{"formula": "Cu2InGaO4", "sg": "P-3m1", "xc": "DFT-HSE06", "calculated VBM–CBM gap [eV]": 1.88}
{"formula": "Na2Ba3Sr3Ca2B6N12", "sg": "P-1", "xc": "DFT-HSE06", "calculated VBM–CBM gap [eV]": 3.28}
{"formula": "CaTa2F12", "sg": "R-3", "xc": "r2SCAN+rVV10", "calculated VBM–CBM gap [eV]": 7.27}
{"formula": "GaAlSeS", "sg": "P63mc", "xc": "DFT-HSE06", "calculated VBM–CBM gap [eV]": 2.17}
{"formula": "CsSm2AsS2", "sg": "P-3m1", "xc": "DFT-HSE06", "remark": "4f levels left out", "calculated VBM–CBM gap [eV]": 1.20}
{"formula": "Mg4N2Te", "sg": "Fd-3m", "xc": "DFT-HSE06", "calculated VBM–CBM gap [eV]": 3.22}
{"formula": "SrCaHf2O6", "sg": "Pmc21", "xc": "DFT-r2SCAN", "calculated VBM–CBM gap [eV]": 4.91}
{"formula": "Zr2SnO5", "sg": "P-1", "xc": "DFT-r2SCAN", "calculated VBM–CBM gap [eV]": 1.14}
{"formula": "L12 CeAl3", "xc": "DFT-r2SCAN", "calculated VBM–CBM gap [eV]": 0.00, "experiment": "CeAl3 (P63/mmc): band gap = 0 eV (a metal, no gap)"}
{"formula": "MoTeSe", "sg": "P321", "xc": "DFT-HSE06", "calculated VBM–CBM gap [eV]": 1.20}
{"formula": "RbK3PO3N", "sg": "P213", "xc": "DFT-HSE06", "calculated VBM–CBM gap [eV]": 2.32}
{"formula": "Li2Ca2Sn2Te5", "sg": "P-3m1", "xc": "DFT-HSE06", "calculated VBM–CBM gap [eV]": 1.70}
{"formula": "ZnTiTeO6", "sg": "P312", "xc": "DD-r2SCANH with spin-orbit coupling", "calculated VBM–CBM gap [eV]": 4.57}
{"formula": "RaSi5PN9", "sg": "Cc", "xc": "DFT-HSE06", "calculated VBM–CBM gap [eV]": 5.34}
{"formula": "MgPtTeO6", "sg": "P6322", "xc": "DFT-HSE06", "calculated VBM–CBM gap [eV]": 3.91}
{"formula": "CdZnAsI", "sg": "Pna21", "xc": "r2SCANh", "calculated VBM–CBM gap [eV]": 2.01}
{"formula": "PbIn15O24", "sg": "P1", "xc": "DFT-HSE06", "calculated VBM–CBM gap [eV]": 0.94}
{"formula": "Pd2Cu", "sg": "P-3m1", "xc": "DFT-r2SCAN", "calculated VBM–CBM gap [eV]": 0.00}
{"formula": "Rb2GdScO4", "sg": "Pbcm", "xc": "DFT-HSE06", "calculated VBM–CBM gap [eV]": 5.03}
{"formula": "Ga2GeS", "sg": "I-42d", "xc": "r2SCAN+rVV10", "calculated VBM–CBM gap [eV]": 1.26}
{"formula": "CsTh2I5", "sg": "Pbcm", "xc": "DFT-HSE06", "calculated VBM–CBM gap [eV]": 0.57}
{"formula": "La2Ce4O11", "sg": "C2/m", "xc": "DFT-r2SCAN", "calculated VBM–CBM gap [eV]": 1.96}
{"formula": "La2MgIrO6", "sg": "P21/c", "xc": "DFT-HSE06", "calculated VBM–CBM gap [eV]": 1.56}
{"formula": "ZnAl31As31Po", "sg": "R3m", "xc": "r2SCANh", "calculated VBM–CBM gap [eV]": 2.09}